crystal & space group & case & method & remark & result \\
\hline
Mg2Al2Se3Te2 & P-3m1 & - & rVV10 & doubtful: two programs disagree under rVV10 & m$_{h}$* (harmonic average over directions) 1.448 mₑ \\
intermetallic TaTi$_{3}$Rh$_{4}$Cu$_{16}$ & No. 215 & - & PET-OMat-S (machine-learned potential) & - & transverse wave speed c$_{T}$ in a polycrystalline solid 2.544 km/s; Debye temperature from elastic constants 362.6 K \\
NbCoC$_{2}$ (niobium cobalt carbide) & No. 123 & - & r²SCAN & - & cell volume per atom 10.0 Å3/atom \\
intermetallic Co$_{3}$PdNi & No. 63 & - & BEEF-vdW & - & magnetization M 1.20 μ_B/atom \\
intermetallic Sr$_{2}$Ga$_{3}$(001) surface & No. 63 & 10.8 Å thick & LDA & - & N(E) within ~0.2 eV of E$_{F}$ 0.662 states/eV per atom \\
Y2PdGe & Amm2 & (010) surface, 7.7 Å film & HSE12 & - & calculated band-gap energy 0.00 eV \\
intermetallic Ta$_{2}$CrRu$_{3}$ & No. 166 & - & PBEsol+DMFT & - & maximum PM-phase persistent d-shell moment 0.284 Bohr magnetons; largest equal-time local magnetic moment of any d shell 2.012 Bohr magnetons; quasiparticle mass renormalisation 1.145 \\
intermetallic TiAgCu$_{4}$ & No. 216 & neutral Ag on the Cu site (Ag$_{\mathrm{Cu}}$), 24-atom cell, chemical potentials of the pure elements & optB86b-vdW & doubtful: it includes the strain energy of another functional's geometry & E$_{form}$ 0.80 eV \\